DFT results

We ran r2SCAN-D4//ωB97X-D3(BJ) on the gas-phase DEA channel FSO₃H + e⁻ → SO₂F⁻ + OH (parent molecule: fluorosulfonic acid) (remark: not checked against measurements) and found that its thermodynamic threshold energy at 0 K is 0.08 eV.

When the gas-phase dissociative electron attachment e⁻ + C5Me5 → C10H14⁻ (SMILES C=C1C(C)=C(C)C(C)=C1C) + H (parent molecule: pentamethylcyclopentadienyl radical) is calculated with B2GP-PLYP-D3(BJ)//ωB97X-D3(BJ) (remark: not checked against measurements), the thermodynamic threshold energy at 0 K is 1.93 eV.